Calculated properties

compound & symmetry & system & theory & remark & result \\
\hline
amorphous In-Ga oxide (In:Ga = 1:5) & - & O atom (bonded to 1 In and 3 Ga; 2.52 Å from the defect) at an O vacancy (charge +2; the missing O was bonded to 2 In and 2 Ga; nearest metals Ga at 2.0 Å, In at 2.4 Å, In at 3.0 Å, Ga at 3.1 Å and In at 3.3 Å) & HSE06 on r2SCAN geometries & such values missed their lab check; a learned potential made the glass; includes a lasting rearrangement of the glass & quadrupole coupling C_Q of ¹⁷O 4.48 MHz \\
diamond cubic Si & Fd-3m & interstitial C next to interstitial C, charge -1, C2h symmetry, local vibrational mode: the highest of 5, shared by the defect's C and C & DFT-r2SCAN & - & isotope shift of the harmonic wavenumber (¹³C in place of ¹²C at both of the defect's C) -39.8 cm-1; isotope shift of the harmonic wavenumber (³⁰Si in place of ²⁸Si at a Si 1.76 Å from the defect's C) -2.3 cm-1 \\
gas-phase proton-transfer reaction MoO$_{2}$Cl$_{2}$ + H$_{2}$O$_{2}$ → MoO$_{2}$(OOH)Cl + HCl & - & - & PBE0-D3(BJ)//ωB97X-D3(BJ) & the same calculation in ωB97M-V missed its lab check on activation energies & activation enthalpy at 298 K (from separated reactants, singlet path) 40.4 kJ/mol \\
cubic GaY$_{3}$C & Pm$\bar{3}$m & DFT-r2SCAN optimised crystal structure & r2SCAN with spin–orbit coupling + Boltzmann transport with a constant relaxation time & the same calculation in r2SCAN missed its lab check on Hall coefficients for a constant mean free path; its Fermi surface is small, so slight doping could change this greatly & ordinary weak-field Hall coefficient at 295 K (negative if electron-like) -383 ×10⁻¹⁰ m³/C \\